With r²SCAN ΔSCF on r²SCAN+rVV10 geometries, we obtain for a surface Ge atom (bonded to 3 Ge, and to N of the adsorbate; 0.5 Å below the adsorbate-free surface's top heavy atom; one of 2 alike) beside intact adsorbed Sn(NMe2)4 on bare Ge(100), with buckled dimers (p(2×2)) (coverage 0.78 per nm²) (remark: its lab check passed, but had no case like this; a 3p hole stands in for the 3d one; at best metastable, as a reacted form is lower) a Ge 3d5/2 core-level binding energy (CLBE, from the surface's pre-adsorption vacuum level, aligned to one measured peak) of 34.16 eV, a ΔBE(Ge 3d5/2) vs. the substrate peak of 0.36 eV, an initial-state contribution to the Ge 3d5/2 core-level shift relative to the substrate peak of 0.28 eV and a final-state (screening) contribution to the Ge 3d5/2 binding energy shift from the substrate line of 0.08 eV.